Calculated properties

HfTiO (hafnium titanium oxide) (P3m1, no. 156) by phonons alone in PBEsol, at 300 K → mean free path of electrons at 300 K 7.5 nm
RbLiSn2O3 (R-3c) by r2SCAN+rVV10, averaged at 300 K → mean hole mass 0.44 mₑ
Li2Ti4N5 (lithium titanium nitride) (P-3m1, no. 164) by linear response in PBEsol → electron-phonon coupling λ 0.77
Rb2Cd2Si2O7 (P-31m, no. 162) by r2SCAN → electron effective mass 0.41 electron masses